Simulation summary

Calculations on the band of the bend of OH bonded to Si (the 2nd highest in wavenumber of 3 such; one mode per cell) at the reacting site before the step O-H* + SiMe3(NC4H8) → O-SiMe2(NC4H8)* + CH4 on a-SiO2 with 4.1 surface OH sites per nm² (cell covering 1.5 square nanometres) with GGA-PBEsol (remark: not checked against measurements; one small patch, and a learned potential made the glass; rough, from few k-points) yield an infrared intensity (per cell, summed over both in-plane directions) of 22 km/mol.